Simulation summary

Within transition-state theory on rev-vdW-DF2//r²SCAN+rVV10, the reaction [C4H9S]* + AlH3(NMe3) → H* + [C4H9S]AlH2(NMe3)* (AlH3(NMe3) = trihydrido(trimethylamine)aluminium) at a full inhibitor layer of butanethiol (bound by BuSH → C4H9S* + ½ H2; 5.7 per nm²), less one molecule per cell, on Ru (0001), bare (1.57 nm² cell, gas at 10 Pa) (remark: not checked against measurements; a higher saddle may lie on the way; an upper limit; with estimated vibrations) is found to have a decadic logarithm of the reaction probability per incident molecule at 250 °C of 0.0. Within transition-state theory on optB88-vdW//r²SCAN+rVV10, the reaction MoCl5 → MoCl4* + Cl* at a full inhibitor layer of phenol (bound by phenol → C6H5O* + ½ H2; 5.6 per nm²) on pristine TiN(100) (1.78 nm² cell, gas at 10 Pa) (remark: not checked against measurements; from a constrained structure, not a true saddle; the top may be a constrained point on the way into the layer; with estimated vibrations) is found to have a decadic logarithm of the reaction probability per incident molecule at 400 °C of -36.8. Within transition-state theory on rev-vdW-DF2//r²SCAN+rVV10, the reaction [C4H9S]* + MoCl5 → Cl* + [C4H9S]MoCl4 at a full inhibitor layer of butanethiol (bound by BuSH → C4H9S* + H*; 3.6 per nm²) on adsorbate-free (111) surface of CoSi₂ whose outermost trilayer is Si-Co-Si (1.10 nm² cell, gas at 10 Pa) (remark: not checked against measurements; each molecule is taken to wait as the bound ion; with estimated vibrations) is found to have a decadic logarithm of the reaction probability per incident molecule at 400 °C of -9.7. The reaction N-H* + Ru(EtCp)(NC4H4) → N-Ru(EtCp)* + pyrrole (Ru(EtCp)(NC4H4) = (ethylcyclopentadienyl)(pyrrolyl)ruthenium) on amorphous Si₃N₄ with 4.3×10¹⁴ cm⁻² NH₂ and 4.3×10¹⁴ cm⁻² NH (1.16 nm² cell, gas at 10 Pa) was studied in transition-state theory on HSE06-D3(BJ)//r²SCAN+rVV10 (remark: r2SCAN+rVV10 missed its lab check on sticking probabilities; its edge-sharing tetrahedra may be unusually reactive; one patch of a glass that a learned potential made; the slab has a lower form), where its decadic logarithm of the reaction probability per incident molecule at 250 °C equals -8.4. Within transition-state theory on r²SCAN+rVV10, the reaction MoO2Cl2 → MoO2Cl* + Cl* at a full inhibitor layer of iodoethane (bound by EtI → C2H5* + I*; 2.6 per nm²), less one molecule per cell, on bare Mo(110) (1.54 nm² cell, gas at 10 Pa) (remark: not checked against measurements; an upper limit; the inhibitors move aside, over an unknown barrier; with estimated vibrations) is found to have a decadic logarithm of the reaction probability per incident molecule at 400 °C of 0.0. The reaction Mo(PhEt)2 → Mo(PhEt)* + PhEt (Mo(PhEt)2 = bis(ethylbenzene)molybdenum) on bare noncrystalline HfO₂ (1.19 nm² cell, gas at 10 Pa) was studied in transition-state theory on r²SCAN+rVV10 (remark: this method missed its lab check on sticking probabilities; a higher saddle may lie on the way; a lower path may exist; an unconfirmed saddle; an upper limit; one patch of a glass that a learned potential made), where its decadic logarithm of the reaction probability per incident molecule at 250 °C equals -8.3. Within transition-state theory on optB88-vdW//r²SCAN+rVV10, the reaction Ru(chd)(CO)2* + H2 → Ru(chd)(CO)2(H2) (which leaves the surface) on amorphous MoO3 with 4.1 OH per nm² (a model of molybdenum's native oxide), carrying the product of Ru(chd)(CO)3 → Ru(chd)(CO)2* + CO (1.46 nm² cell, gas at 10 Pa) (remark: not checked against measurements; a spin crossing wasn't calculated; no saddle was found; one patch of a glass that a learned potential made; the barrier from the intact adsorbed state is unknown; the precursor's own reaction is doubtful) is found to have a decadic logarithm of the reaction probability per incident molecule at 250 °C of -11.9. The reaction O-H* + GaCl3 → O-GaCl2* + HCl at a full inhibitor layer of (dimethylamino)trimethylsilane (bound by SiMe3(NMe2) + H* → SiC3H9* + C2H7N; 2.7 per nm²), less one molecule per cell, on non-crystalline Al₂O₃ with 7.2 surface OH groups per square nanometer (1.11 nm² cell, gas at 10 Pa) was studied in transition-state theory on rev-vdW-DF2//r²SCAN+rVV10 (remark: not checked against measurements; from a constrained structure, not a true saddle; one patch of a glass that a learned potential made; the slab has a lower form; the true top may be higher; with estimated vibrations), where its decadic logarithm of the reaction probability per incident molecule at 250 °C equals 0.0. Within transition-state theory on optB88-vdW//r²SCAN+rVV10, the reaction MoCl5 → MoCl4* + Cl* at a full inhibitor layer of (dimethylamino)trimethylsilane (bound by SiMe3(NMe2) → SiC4H12N* + CH3*; 1.1 per nm²) on clean tungsten-terminated WC(0001) (0.88 nm² cell, gas at 10 Pa) (remark: not checked against measurements; an upper limit; with estimated vibrations) is found to have a decadic logarithm of the reaction probability per incident molecule at 400 °C of 0.0. The reaction [C4H9S]* + MoCl5 → Cl* + [C4H9S]MoCl4 at a full inhibitor layer of butanethiol (bound by BuSH → C4H9S* + ½ H2; 5.9 per nm²), less one molecule per cell, on Cu (100), bare (1.01 nm² cell, gas at 10 Pa) was studied in transition-state theory on optB88-vdW//r²SCAN+rVV10 (remark: not checked against measurements; from a constrained structure, not a true saddle; the reference layer relaxed to a lower form; the top may be a constrained point on the way into the layer; with estimated vibrations), where its decadic logarithm of the reaction probability per incident molecule at 400 °C equals 0.0. The reaction Si2Cl6 → Si(SiCl3)Cl2* + Cl* at a full inhibitor layer of (dimethylamino)trimethylsilane (bound by SiMe3(NMe2) → SiC5H14N* + ½ H2; 2.0 per nm²) on W (110), bare (1.48 nm² cell, gas at 10 Pa) was studied in transition-state theory on rev-vdW-DF2//r²SCAN+rVV10 (remark: not checked against measurements; from a constrained structure, not a true saddle; the inhibitors move aside, over an unknown barrier; the top may be a constrained point on the way into the layer; with estimated vibrations), where its decadic logarithm of the reaction probability per incident molecule at 400 °C equals -9.3. Within transition-state theory on r²SCAN+rVV10, the reaction Mo(PhEt)2 → C16H19Mo* + H* (by C-H scission; Mo(PhEt)2 = bis(ethylbenzene)molybdenum) on Co (0001), bare (1.47 nm² cell, gas at 10 Pa) (remark: this method missed its lab check on sticking probabilities; a higher saddle may lie on the way; a lower path may exist; a structure isn't fully relaxed; with estimated vibrations) is found to have a decadic logarithm of the reaction probability per incident molecule at 250 °C of 0.0. Within transition-state theory on ωB97M-V//r²SCAN+rVV10, the reaction [C4H9O3P]H* + Ru(EtCp)(dmpd) → [C4H9O3P]Ru(EtCp)* + Hdmpd (Ru(EtCp)(dmpd) = (2,4-dimethylpentadienyl)(ethylcyclopentadienyl)ruthenium) at a full inhibitor layer of butylphosphonic acid (bound by BuPO3H2 + OH* → PC4H10O3* + H2O; 3.4 per nm²) on non-crystalline SiO₂ with 4.1 surface OH groups per square nanometer (1.45 nm² cell, gas at 10 Pa) (remark: not checked against measurements; a higher saddle may lie on the way; an unconfirmed saddle; one patch of a glass that a learned potential made; the slab has a lower form; with estimated vibrations) is found to have a decadic logarithm of the reaction probability per incident molecule at 250 °C of -12.0. The reaction Ru(PhEt)(Et-chd) → Ru(PhEt)* + Et-chd (with further changes of bonds; Ru(PhEt)(Et-chd) = (1-ethyl-1,4-cyclohexadiene)(ethylbenzene)ruthenium) on 4H-SiC(0001) with each outermost Si atom capped by a single OH (0.98 nm² cell, gas at 10 Pa) was studied in transition-state theory on r²SCAN+rVV10 (remark: this method missed its lab check on sticking probabilities; a lower path may exist; from a constrained structure, not a true saddle; on the hexagonally stacked one of this polytype's two terraces; with estimated vibrations), where its decadic logarithm of the reaction probability per incident molecule at 250 °C equals -23.7. Within transition-state theory on rev-vdW-DF2//r²SCAN+rVV10, the reaction [C6H6N]* + MoCl5 → Cl* + [C6H6N]MoCl4 at a full inhibitor layer of aniline (bound by aniline + OH* → C6H6N* + H2O; 3.8 per nm²) on native-oxide model for ruthenium consisting of a disordered RuO₂ layer on Ru(0001) with 3.8 OH per square nanometre (1.57 nm² cell, gas at 10 Pa) (remark: not checked against measurements; a structure isn't fully relaxed; from a constrained structure, not a true saddle; its electronic state is in doubt; one patch of a glass that a learned potential made; with estimated vibrations) is found to have a decadic logarithm of the reaction probability per incident molecule at 400 °C of -9.0. The reaction Mo(NMe2)3* + H2 → MoH(NMe2)2* + HNMe2 (with further changes of bonds) on hydroxylated monoclinic ZrO2(-111), with 4.5 bridging OH per nm², carrying the product of O-H* + Mo(NMe2)4 → O-Mo(NMe2)3* + HNMe2 (1.33 nm² cell, gas at 10 Pa) was studied in transition-state theory on r²SCAN+rVV10 (remark: not checked against measurements; a barrierless path may exist; the precursor's own reaction is doubtful), where its decadic logarithm of the reaction probability per incident molecule at 250 °C equals -10.5. The reaction Mo(PhEt)2 → Mo(PhEt)* + PhEt (Mo(PhEt)2 = bis(ethylbenzene)molybdenum) on 2×1-reconstructed Si(100) with both atoms of each dimer terminated by one Cl apiece (1.18 nm² cell, gas at 10 Pa) was studied in transition-state theory on HSE06-D3(BJ)//r²SCAN+rVV10 (remark: r2SCAN+rVV10 missed its lab check on sticking probabilities; a lower path may exist; a structure isn't fully relaxed; from a constrained structure, not a true saddle; its electronic state is in doubt; with estimated vibrations), where its decadic logarithm of the reaction probability per incident molecule at 250 °C equals -20.8. Within transition-state theory on rev-vdW-DF2//r²SCAN+rVV10, the reaction Ru(acac)2(CO)2 → C12H13O6Ru* + H* (by C-H scission; Ru(acac)2(CO)2 = bis(acetylacetonato)dicarbonylruthenium) on Pt (111), bare (1.67 nm² cell, gas at 10 Pa) (remark: this method missed its lab check on sticking probabilities; its electronic state is in doubt) is found to have a decadic logarithm of the reaction probability per incident molecule at 250 °C of 0.0.